ThAl₄C₄ (I4/m) / r²SCAN / calculated bandgap: 0.18 eV